Simulation summary

Within HSE06, YPt₂Si [Pnma] is found to have a density of states within about 0.4 eV of the Fermi level of 0.292 states/eV per atom.

Zr₅TaCoGa₂ [Cm] (pair in the close arrangement) was studied in r2SCAN, where its density of states within about 0.4 eV of the Fermi level equals 0.912 states/eV per atom and its interaction energy of the pair (negative for attraction) equals 0.362 eV.

Zn substituting for Al (next to 12 Al) in NiAl7 [Fm-3m] (1 in 28) was studied in r2SCAN+SOC, where its density of states within about 0.4 eV of the Fermi level equals 0.421 states/eV per atom.

Within rMS-RPBEl, the (010) surface of SrCuInSe3 [P21/m] (10.1 Å film) is found to have an electron affinity of 3.63 eV.

Ti₃Cu (110) [P4/mmm] (d_slab = 8.1 Å) was studied in r2SCAN+rVV10, where its density of states within about 0.2 eV of the Fermi level equals 1.308 states/eV per atom.

Ge substituting for Cd in stannite Cu2CdSnS4 [I-42m] (1 in 4) was studied in PBEsol, where its calculated gap between filled and empty levels equals 0.000 eV.

A P-on-Si substitution (PSi) (site 2 of 6) in GeSi₃C₃Sn [P3m1] (16.7% P doping) was studied in r2SCAN, where its lattice constant a equals 3.411 Å, its lattice constant c equals 22.51 Å, its mean distance from the doped site to its 3 nearest neighbours equals 2.013 Å and its change in volume per atom equals 0.699 %.

Fe₄PdNi₅ [Pmmm] was studied in BEEF-vdW, where its formation energy equals -0.05 eV per atom.

Within r2SCAN, an As-on-Si substitution (AsSi) in Nb₄SiC₂P [P6̄m2] (on 1 of 4 sublattice sites) is found to have a lattice constant a of 3.293 Å, a lattice constant c of 11.79 Å, a mean distance from the doped site to its 6 nearest neighbours of 2.658 Å and a change in volume per atom of 0.369 %.

Y₂Hf₂N₃ [C2/m] was studied in PBEsol, where its volume equals 14.8 Å³ per atom.

Within MS1, a Sb-on-Te substitution (SbTe) (next to 3 Ta) in Hf₂TaS₄Te₂ [P3m1] (on 1 of 8 sublattice sites) is found to have a density of states within about 0.4 eV of the Fermi level of 0.336 states/eV per atom.

Cs2ThIBr5 [I4mm] was studied in BEEF-vdW, where its formation energy equals -2.03 eV per atom.